DFT results

monoclinic Ag3InCl2F6 [C2/m] by r²SCAN → largest spin moment within a sphere 0.34 μB, best other order less best altermagnet -22 meV per magnetic atom
tetragonal Na2CaTiO4 [I-42m] by r²SCAN → mean electron mass 0.71 m_e
monoclinic Cu2Mg3Si4O14 [C2/c] by r²SCAN → nearest neighbours (Si–O) 1.59 Å, nearest neighbours (Cu–O) 1.81 Å, nearest neighbours (Mg–O) 1.96 Å
tetragonal TaVFe2 [P4/mmm] by r²SCAN → plasma frequency 4.77 eV, rms Fermi velocity 3.72 ×10⁵ m/s, resistivity times mean free path 8.87 ×10⁻¹⁶ Ω m², lowest plasma frequency 4.31 eV, highest plasma frequency 4.98 eV, resistivity times mean free path along best axis 8.14 ×10⁻¹⁶ Ω m²